First-principles data

crystal & space group & system & method & remark & defect formation energy [eV] \\
\hline
W2TiMoSe8 & Pmm2 & neutral Se interstitial, 24-atom cell, from the pure elements & r2SCAN meta-GGA & doubtful: it includes the strain energy of another functional's geometry & 3.00 \\
Na2Ga2O2SSe & Pm & neutral S-on-Se antisite, 32-atom cell, from the pure elements & r2SCAN meta-GGA & - & -0.36 \\